Within DFT (r2SCAN), a single interstitial Rh atom in a-Ta$_{2}$O$_{5}$ (charge state 0, averaged over the lowest-energy site in each cell) (remark: this method missed its lab check; a learned potential made the glass) is found to have a distance from Rh to its nearest atom of 2.11 Å.
A free-standing [110] nanowire (d = 1.18 nm) of OsSi in Pm-3m (36-atom Os$_{18}$Si$_{18}$ repeat unit) was studied in DFT (r2SCAN) (remark: not checked against measurements; magnetic here, unlike the bulk, perhaps spuriously), where its excess energy over the bulk crystal (0 K) equals 0.683 eV/atom and its excess energy per nominal surface area (0 K) equals 2.55 J/m².
Within G0W0@ωB97X-D3(BJ)//ωB97X-D3(BJ), gaseous SeMe (name: methylselenium) (remark: not checked against measurements) is found to have a binding energy of occupied level 1 (counted from the highest, with levels of like energy grouped) of 8.7 eV, a binding energy of occupied level 2 (counted from the highest, with levels of like energy grouped) of 9.2 eV, a binding energy of occupied level 3 (counted from the highest, with levels of like energy grouped) of 10.3 eV, a binding energy of occupied level 4 (counted from the highest, with levels of like energy grouped) of 12.2 eV, a binding energy of occupied level 5 (counted from the highest, with levels of like energy grouped) of 12.5 eV and a binding energy of occupied level 6 (counted from the highest, with levels of like energy grouped) of 15.1 eV.
Within HSE06 on r2SCAN geometries, an In atom (bonded to 6 O at 2.11 to 2.34 Å) in amorphous In-Ga mixed oxide with a molar In-to-Ga ratio of 3:1 (defect-free, melt-quenched sample 8) (remark: such values missed their lab check, which had only other elements; a learned potential made the glass) is found to have a quadrupole coupling C_Q of ¹¹⁵In of 197 MHz.